amorphous HfO2 film with TiN(001) top and bottom electrodes, Ti atom (bonded to 5 N at 2.03 to 2.14 Å; 2.1 Å from the defect's centre; in the electrode's outer plane) at an O vacancy (2.0 Å into the amorphous HfO2 from the electrode's outer plane) in a stack by r²SCAN ΔSCF (remark: atoms' shifts narrowly missed their lab check; one small model of the interface; the stack has a lower, rebuilt form) → Ti 2p core-level shift relative to the same atom in the defect-free structure -0.49 eV